Simulation summary

With PBEsol, we obtain for Ni<sub>2</sub>PdPtSi<sub>4</sub> (Pm, #6) (biaxially strained by +2.4% in the (010) plane) a lattice parameter along the a axis of 5.471 Å, a b of 3.318 Å, a cell parameter along the c axis of 5.926 Å, a ρ<sub>calc</sub> of 8.200 g/cm³, an average nearest-neighbor distance ⟨d<sub>NN</sub>⟩ of 2.335 Å and a minimum first-shell distance around Si of 2.306 Å.
With r2SCAN, we obtain for GaAl3N4 (P-4m2) (-3.6% biaxial strain in the (110) plane) a strain energy of 28.68 meV atom⁻¹ and a mean in-plane stress σ<sub>∥</sub> (positive = tensile) of -12.41 GPa.
With PBE, we obtain for In<sub>2</sub>Sc<sub>2</sub>YN<sub>5</sub> (Immm, #71) (biaxially strained by +2% in the (100) plane) an electron effective mass m* of 0.40 m0.
With r²SCAN+SOC, we obtain for Al<sub>4</sub>P<sub>2</sub>AsSb (R3m, #160) a bulk modulus B of 75 GPa.